Simulation summary

Calculations on NiInF6 in P-1 (at 600 K) with r²SCAN+U yield a cubic-to-harmonic force ratio in percent at classical thermal displacements of 28, a percent of heat-carrying phonon scattering due to four-phonon processes of 19 and a percentage contribution of tunneling to thermal conductivity of 18.

Calculations on Zn2AlO2N in Cmc2_1, no. 36 (at 300 K) with r2SCAN meta-GGA yield a cubic-to-harmonic force ratio in percent at classical thermal displacements of 17, a percent of heat-carrying phonon scattering due to four-phonon processes of 7 and a percentage contribution of tunneling to thermal conductivity of 1.

With r2SCAN meta-GGA, we obtain for Y2Si4CN6 in P2_1/c, no. 14 (at 600 K) a cubic-to-harmonic force ratio in percent at classical thermal displacements of 16, a percent of heat-carrying phonon scattering due to four-phonon processes of 21 and a percentage contribution of tunneling to thermal conductivity of 43.

With r2SCAN meta-GGA, we obtain for orthorhombic FeSi2 (at 600 K) a cubic-to-harmonic force ratio in percent at classical thermal displacements of 17, a percent of heat-carrying phonon scattering due to four-phonon processes of 7 and a percentage contribution of tunneling to thermal conductivity of 8.

With r2SCAN meta-GGA, we obtain for ordered In0.5Ga0.5AlO3 in C2/c, no. 15 (at 300 K) a cubic-to-harmonic force ratio in percent at classical thermal displacements of 14, a percent of heat-carrying phonon scattering due to four-phonon processes of 6 and a percentage contribution of tunneling to thermal conductivity of 8.

Calculations on HfTaO3N in P21 (at 600 K) with r2SCAN meta-GGA yield a cubic-to-harmonic force ratio in percent at classical thermal displacements of 17, a percent of heat-carrying phonon scattering due to four-phonon processes of 5 and a percentage contribution of tunneling to thermal conductivity of 9.

With r²SCAN+U+rVV10, we obtain for MoO2 in R3m, no. 160 (at 300 K) a cubic-to-harmonic force ratio in percent at classical thermal displacements of 10, a percent of heat-carrying phonon scattering due to four-phonon processes of 1 and a percentage contribution of tunneling to thermal conductivity of 0.00.

With r2SCAN meta-GGA, we obtain for HfRuIrAl in F-43m (at 600 K) a cubic-to-harmonic force ratio in percent at classical thermal displacements of 14, a percent of heat-carrying phonon scattering due to four-phonon processes of 7 and a percentage contribution of tunneling to thermal conductivity of 1.

Calculations on MnSc2O4 in Fd-3m, no. 227 (at 600 K) with r²SCAN+U yield a cubic-to-harmonic force ratio in percent at classical thermal displacements of 22, a percent of heat-carrying phonon scattering due to four-phonon processes of 8 and a percentage contribution of tunneling to thermal conductivity of 8.

With r2SCAN meta-GGA, we obtain for LaCr4Se8 in R-3m, no. 166 (at 300 K) a cubic-to-harmonic force ratio in percent at classical thermal displacements of 19, a percent of heat-carrying phonon scattering due to four-phonon processes of 6 and a percentage contribution of tunneling to thermal conductivity of 4.

Calculations on CdSc2S4 in Fd-3m, no. 227 (at 300 K) with r2SCAN meta-GGA yield a cubic-to-harmonic force ratio in percent at classical thermal displacements of 19, a percent of heat-carrying phonon scattering due to four-phonon processes of 7 and a percentage contribution of tunneling to thermal conductivity of 5.

With r²SCAN+rVV10, we obtain for SnP2Se3S3 in R3, no. 146 (at 600 K) a cubic-to-harmonic force ratio in percent at classical thermal displacements of 23, a percent of heat-carrying phonon scattering due to four-phonon processes of 14 and a percentage contribution of tunneling to thermal conductivity of 7.

With r²SCAN+U, we obtain for CeMn(AsO4)2 in I-4m2, no. 119 (at 300 K) a cubic-to-harmonic force ratio in percent at classical thermal displacements of 16, a percent of heat-carrying phonon scattering due to four-phonon processes of 16 and a percentage contribution of tunneling to thermal conductivity of 17.

Calculations on BiCuO3 in P2_1/c, no. 14 (at 300 K) with r2SCAN meta-GGA yield a cubic-to-harmonic force ratio in percent at classical thermal displacements of 15, a percent of heat-carrying phonon scattering due to four-phonon processes of 8 and a percentage contribution of tunneling to thermal conductivity of 7.

With r2SCAN meta-GGA, we obtain for CaSnRuO6 in P-31c (at 600 K) a cubic-to-harmonic force ratio in percent at classical thermal displacements of 23, a percent of heat-carrying phonon scattering due to four-phonon processes of 9 and a percentage contribution of tunneling to thermal conductivity of 20.

With r²SCAN+U, we obtain for NiMnO2(OH) in Cmc2_1, no. 36 (at 300 K) a cubic-to-harmonic force ratio in percent at classical thermal displacements of 17, a percent of heat-carrying phonon scattering due to four-phonon processes of 5 and a percentage contribution of tunneling to thermal conductivity of 1.

With r2SCAN meta-GGA, we obtain for Pb2Ge(SeO3)4 in P2_1/c, no. 14 (at 600 K) a cubic-to-harmonic force ratio in percent at classical thermal displacements of 21, a percent of heat-carrying phonon scattering due to four-phonon processes of 18 and a percentage contribution of tunneling to thermal conductivity of 45.

Calculations on Sr2CaO3 in Fddd, no. 70 (at 300 K) with r2SCAN meta-GGA yield a cubic-to-harmonic force ratio in percent at classical thermal displacements of 15 and a percent of heat-carrying phonon scattering due to four-phonon processes of 6.

With r²SCAN+rVV10, we obtain for ordered HgGe0.5Si0.5As2 in I-4, no. 82 (at 300 K) a cubic-to-harmonic force ratio in percent at classical thermal displacements of 19, a percent of heat-carrying phonon scattering due to four-phonon processes of 35 and a percentage contribution of tunneling to thermal conductivity of 7.

Calculations on CaV2O6 in C2/m, no. 12 (at 300 K) with r2SCAN meta-GGA yield a cubic-to-harmonic force ratio in percent at classical thermal displacements of 15, a percent of heat-carrying phonon scattering due to four-phonon processes of 22 and a percentage contribution of tunneling to thermal conductivity of 11.

With r2SCAN meta-GGA, we obtain for Sc(TeO3)F in Pnna, no. 52 (at 600 K) a cubic-to-harmonic force ratio in percent at classical thermal displacements of 24, a percent of heat-carrying phonon scattering due to four-phonon processes of 17 and a percentage contribution of tunneling to thermal conductivity of 50.

Calculations on α-CuNb2O6 (at 300 K) with r2SCAN meta-GGA yield a cubic-to-harmonic force ratio in percent at classical thermal displacements of 15, a percent of heat-carrying phonon scattering due to four-phonon processes of 11 and a percentage contribution of tunneling to thermal conductivity of 15.

With r2SCAN meta-GGA, we obtain for Cu2ZnSiTeS3 in Cm (at 600 K) a cubic-to-harmonic force ratio in percent at classical thermal displacements of 29, a percent of heat-carrying phonon scattering due to four-phonon processes of 21 and a percentage contribution of tunneling to thermal conductivity of 6.

Calculations on Sr3TaAs3O in Pnma, no. 62 (at 600 K) with r²SCAN+rVV10 yield a cubic-to-harmonic force ratio in percent at classical thermal displacements of 24, a percent of heat-carrying phonon scattering due to four-phonon processes of 10 and a percentage contribution of tunneling to thermal conductivity of 11.

With r²SCAN+U, we obtain for gamma-MnO2 in C2/m, no. 12 (at 300 K) a cubic-to-harmonic force ratio in percent at classical thermal displacements of 12, a percent of heat-carrying phonon scattering due to four-phonon processes of 3 and a percentage contribution of tunneling to thermal conductivity of 0.00.

With r²SCAN+rVV10, we obtain for CdBeTe2 in I-42d (at 300 K) a cubic-to-harmonic force ratio in percent at classical thermal displacements of 20, a percent of heat-carrying phonon scattering due to four-phonon processes of 13 and a percentage contribution of tunneling to thermal conductivity of 1.

Calculations on InAl3Te4 in P63mc (at 300 K) with r²SCAN+rVV10 yield a cubic-to-harmonic force ratio in percent at classical thermal displacements of 18, a percent of heat-carrying phonon scattering due to four-phonon processes of 14 and a percentage contribution of tunneling to thermal conductivity of 0.00.

With r²SCAN+rVV10, we obtain for Sn3IrS8 in C2/m (at 600 K) a cubic-to-harmonic force ratio in percent at classical thermal displacements of 23, a percent of heat-carrying phonon scattering due to four-phonon processes of 10 and a percentage contribution of tunneling to thermal conductivity of 5.

With r2SCAN meta-GGA, we obtain for LiRhS2 in P-3m1, no. 164 (at 600 K) a cubic-to-harmonic force ratio in percent at classical thermal displacements of 24, a percent of heat-carrying phonon scattering due to four-phonon processes of 21 and a percentage contribution of tunneling to thermal conductivity of 5.

Calculations on PbFeP2O7 in P21/c (at 600 K) with r²SCAN+U yield a cubic-to-harmonic force ratio in percent at classical thermal displacements of 19, a percent of heat-carrying phonon scattering due to four-phonon processes of 23 and a percentage contribution of tunneling to thermal conductivity of 61.

With r2SCAN meta-GGA, we obtain for Lu4Zr3O12 in P-1, no. 2 (at 300 K) a cubic-to-harmonic force ratio in percent at classical thermal displacements of 14, a percent of heat-carrying phonon scattering due to four-phonon processes of 7 and a percentage contribution of tunneling to thermal conductivity of 10.

With r2SCAN meta-GGA, we obtain for ZnSe in R3m, no. 160 (at 300 K) a cubic-to-harmonic force ratio in percent at classical thermal displacements of 22, a percent of heat-carrying phonon scattering due to four-phonon processes of 16 and a percentage contribution of tunneling to thermal conductivity of 2.